In<sub>3</sub>PAs<sub>2</sub> in I-4m2 by r2SCAN+rVV10 (remark: doubtful: it includes the strain energy of another functional's geometry) → energy relative to the C2221 order 1.720 meV/atom